charge-neutral OV in 3C-SiC with germanium in the cap position and carbon in the back position at an applied strain of (−2, −2, +2)% was studied in VASP (PBE), where its zero-field splitting parameter D equals 2331 MHz, its transverse zero-field splitting E equals 390 MHz, its isotropic part of the ¹³C hyperfine tensor at C1 equals 45.1 MHz and its dipolar coupling constant b for ¹³C on site C1 equals 28.0 MHz.
ClV⁺ in 3C-SiC with side Sn and back Sn at (0, +2, −2)% strain was studied in our DFT code (PBE, 216 sites), where its zero-field splitting parameter D equals 850.9 MHz, its isotropic part of the ¹³C hyperfine tensor at C1 equals 91.6 MHz and its dipolar coupling constant b for ¹³C on site C1 equals 18.7 MHz.